Calculated properties

Crystal & Space group & System & Functional & Remark & E$_b$ of interstitial He to the vacancy (no ZPE, E$_b$ > 0 for attraction) [eV] & ZPE-corrected binding energy of interstitial helium to the vacancy (positive for attraction) [eV] \\
\hline
cubic purple plague & Fm-3m & He at a vacancy trap on the Al sublattice, He coordinated by 7 Al and 6 Au & DFT (r2SCAN) & not checked against measurements; a site further from the vacancy may bind it more & 0.03 & 0.04 \\